Task: estimate the SevenNet-l3i5 (machine-learned potential) result for Mg7S3Se2Te2 (Imm2).
Answer: shear modulus (Hill average) 17.40 GPa and Young's modulus (Hill average) 45.96 GPa

Q: What does PET-OMAD-S (machine-learned potential) give for Cs2AgAlI6 (P4/mmm)?
A: The shear modulus (Hill average) is 8.59 GPa, the Young's modulus (Hill average) is 22.50 GPa, the elastic constant C11 is 40.97 GPa, the elastic constant C12 is 11.53 GPa, the elastic constant C13 is 10.25 GPa and the elastic constant C33 is 32.35 GPa.

Q: What does Stillinger-Weber (force field) give for trigonal Cd₃HgZn₂S₆ (P3m1)?
A: The shear modulus (Hill average) is 36.68 GPa, the Young's modulus (Hill average) is 94.75 GPa, the elastic constant C11 is 129.6 GPa, the elastic constant C12 is 50.18 GPa, the elastic constant C13 is 47.45 GPa and the elastic constant C33 is 132.4 GPa.

Task: estimate the MACE-MPA-0 (machine-learned potential) result for trigonal MgCuO₂ (P3m1).
Answer: shear modulus (Hill average) 28.32 GPa, Young's modulus (Hill average) 78.91 GPa, elastic constant C11 178.7 GPa, elastic constant C12 121.6 GPa, elastic constant C13 94.18 GPa and elastic constant C33 146.6 GPa

Task: estimate the PET-OMat-S (machine-learned potential) result for trigonal Ga₆PAs₂Sb₃ (P3m1).
Answer: shear modulus (Hill average) 31.56 GPa, Young's modulus (Hill average) 78.62 GPa, elastic constant C11 96.43 GPa, elastic constant C12 30.63 GPa, elastic constant C13 25.31 GPa and elastic constant C33 108.3 GPa

Q: What does MACE-MPA-0 (machine-learned potential) give for tetragonal ScPb₂SbO₆ (P4/mmm)?
A: The shear modulus (Hill average) is 79.20 GPa, the Young's modulus (Hill average) is 200.4 GPa, the elastic constant C11 is 242.4 GPa, the elastic constant C12 is 97.72 GPa, the elastic constant C13 is 86.62 GPa and the elastic constant C33 is 253.8 GPa.

Task: estimate the MACE-MPA-0 (machine-learned potential) result for rhombohedral Mo₃Fe₃Al₂ (R3̄m).
Answer: shear modulus (Hill average) 46.03 GPa, Young's modulus (Hill average) 127.5 GPa, elastic constant C11 254.6 GPa, elastic constant C12 144.9 GPa, elastic constant C13 133.2 GPa and elastic constant C33 330.0 GPa

Q: What does PET-MAD-S 1.6 (machine-learned potential) give for rhombohedral Hf₈C₅ (R3̄m)?
A: The shear modulus (Hill average) is 118.9 GPa, the Young's modulus (Hill average) is 277.8 GPa, the elastic constant C11 is 322.3 GPa, the elastic constant C12 is 57.01 GPa, the elastic constant C13 is 50.15 GPa and the elastic constant C33 is 296.1 GPa.

Task: estimate the MACE-MPA-0 (machine-learned potential) result for rhombohedral ZnSiN₂ (R3m).
Answer: shear modulus (Hill average) 86.74 GPa, Young's modulus (Hill average) 221.0 GPa, elastic constant C11 294.4 GPa, elastic constant C12 105.5 GPa, elastic constant C13 75.33 GPa and elastic constant C33 367.8 GPa

Task: estimate the PET-OMat-S (machine-learned potential) result for monoclinic Al₆PAs₅ (Pm).
Answer: shear modulus (Hill average) 40.35 GPa, Young's modulus (Hill average) 101.5 GPa, Poisson's ratio (Hill average) 0.258, Vickers hardness (empirical estimate) 6.093 GPa, longitudinal speed of sound in a polycrystal 6.030 km/s and transverse speed of sound in a polycrystal 3.443 km/s

Q: What does GFN1-xTB (tight binding) give for orthorhombic In₃P₂As (Pmm2)?
A: The shear modulus (Hill average) is 19.57 GPa, the Young's modulus (Hill average) is 53.16 GPa, the Poisson's ratio (Hill average) is 0.358, the Vickers hardness (empirical estimate) is 2.955 GPa, the longitudinal speed of sound in a polycrystal is 4.239 km/s and the transverse speed of sound in a polycrystal is 1.993 km/s.

Q: What does PET-OMat-S (machine-learned potential) give for Pd12ZnAl3 (P4/mmm)?
A: The shear modulus (Hill average) is 37.25 GPa, the Young's modulus (Hill average) is 103.5 GPa, the elastic constant C11 is 171.6 GPa, the elastic constant C12 is 147.3 GPa, the elastic constant C13 is 146.4 GPa and the elastic constant C33 is 174.5 GPa.

Q: What does PET-OMat-S (machine-learned potential) give for rhombohedral Pb₃Mg₂S₃Se₂ (R3m)?
A: The shear modulus (Hill average) is 27.41 GPa, the Young's modulus (Hill average) is 70.23 GPa, the elastic constant C11 is 79.43 GPa, the elastic constant C12 is 37.06 GPa, the elastic constant C13 is 38.92 GPa and the elastic constant C33 is 94.57 GPa.

Q: What does DFT (PBE) give for rock-salt BaS?
A: The shear modulus (Hill average) is 24.46 GPa, the Young's modulus (Hill average) is 61.40 GPa, the elastic constant C11 is 90.00 GPa, the elastic constant C12 is 17.73 GPa and the elastic constant C44 is 18.74 GPa.

Q: What does DFT (PBEsol) give for trigonal ordered In₀.₅Ga₀.₅Sb (P3m1) (remark: doubtful)?
A: The shear modulus (Hill average) is 22.78 GPa, the Young's modulus (Hill average) is 58.86 GPa, the elastic constant C11 is 77.48 GPa, the elastic constant C12 is 35.75 GPa, the elastic constant C13 is 25.07 GPa and the elastic constant C33 is 98.62 GPa.

Task: estimate the SevenNet-l3i5 (machine-learned potential) result for tetragonal ordered SnS₀.₅Se₀.₅ (P4/mmm) (in the Cd₂SSe lattice).
Answer: shear modulus (Hill average) 18.80 GPa, Young's modulus (Hill average) 52.90 GPa, elastic constant C11 124.6 GPa, elastic constant C12 121.6 GPa, elastic constant C13 38.35 GPa and elastic constant C33 211.4 GPa

Task: estimate the DFT (PBEsol) result for trigonal ordered HgS₀.₇₅Te₀.₂₅ (P3m1).
Answer: shear modulus (Hill average) 13.62 GPa, Young's modulus (Hill average) 37.64 GPa, elastic constant C11 72.13 GPa, elastic constant C12 45.80 GPa, elastic constant C13 38.64 GPa and elastic constant C33 85.51 GPa

Q: What does PET-OMat-S (machine-learned potential) give for Sn2Si2CGe3 (R3m)?
A: The shear modulus (Hill average) is 16.24 GPa, the Young's modulus (Hill average) is 44.66 GPa, the elastic constant C11 is 66.98 GPa, the elastic constant C12 is 57.57 GPa, the elastic constant C13 is 40.27 GPa and the elastic constant C33 is 138.9 GPa.

Q: What does DFT (PBEsol) give for rhombohedral ordered PbS₀.₅Se₀.₅ (R3̄m)?
A: The shear modulus (Hill average) is 31.41 GPa, the Young's modulus (Hill average) is 79.55 GPa, the elastic constant C11 is 96.72 GPa, the elastic constant C12 is 29.39 GPa and the elastic constant C13 is 44.24 GPa.

Q: What does GFN1-xTB (tight binding) give for orthorhombic ordered InP₀.₂₅As₀.₇₅ (Cmm2)?
A: The shear modulus (Hill average) is 15.39 GPa, the Young's modulus (Hill average) is 42.31 GPa, the Poisson's ratio (Hill average) is 0.374, the Vickers hardness (empirical estimate) is 2.324 GPa, the longitudinal speed of sound in a polycrystal is 3.780 km/s and the transverse speed of sound in a polycrystal is 1.694 km/s.

Task: estimate the PET-OMat-S (machine-learned potential) result for orthorhombic ZrHf₂TaSi₈ (C222).
Answer: shear modulus (Hill average) 96.98 GPa, Young's modulus (Hill average) 236.3 GPa, Poisson's ratio (Hill average) 0.218, longitudinal speed of sound in a polycrystal 6.024 km/s, transverse speed of sound in a polycrystal 3.617 km/s and elastic Debye temperature 473.3 K

Q: What does PET-OMat-S (machine-learned potential) give for monoclinic NiCoB₂ (P2₁/m)?
A: The shear modulus (Hill average) is 118.9 GPa, the Young's modulus (Hill average) is 312.0 GPa, the Poisson's ratio (Hill average) is 0.312, the longitudinal speed of sound in a polycrystal is 7.705 km/s, the transverse speed of sound in a polycrystal is 4.027 km/s and the elastic Debye temperature is 673.8 K.

Q: What does DFT (PBE) give for tetragonal Ga₃As₂Bi (I4̄m2)?
A: The shear modulus (Hill average) is 28.18 GPa, the Young's modulus (Hill average) is 71.02 GPa, the elastic constant C11 is 89.79 GPa, the elastic constant C12 is 24.39 GPa, the elastic constant C13 is 34.48 GPa and the elastic constant C33 is 77.92 GPa.

Q: What does PET-OMAD-S (machine-learned potential) give for rhombohedral InGa₄Sb₃As₂ (R3m)?
A: The shear modulus (Hill average) is 25.60 GPa, the Young's modulus (Hill average) is 65.73 GPa, the elastic constant C11 is 85.85 GPa, the elastic constant C12 is 32.70 GPa, the elastic constant C13 is 28.93 GPa and the elastic constant C33 is 104.2 GPa.